Calculations on LiAg (Pnma) with r²SCAN yield a density of 5.90 g/cm³, an energy above competing phases of -10 meV/atom, a cohesive energy of 2.39 eV/atom and a states at Fermi level of 0.30 per eV per atom. Measurements on LiAg (CsCl type, Pm-3m) find a density of 5.99 g/cm³.
Calculations on the scandium nickel phosphide ScNiP (F-43m) with r²SCAN yield a density of 4.96 g/cm³, an energy above competing phases of 137 meV/atom and a cohesive energy of 5.17 eV/atom.
Calculations on the mercury hafnium chloride Hg3HfCl6 (P-1) with rev-vdW-DF2 yield a density of 6.14 g/cm³.
With optB86b-vdW, we obtain for (NO2)H4F5 (I-4) a density of 1.81 g/cm³ and an energy above competing phases of 6 meV/atom.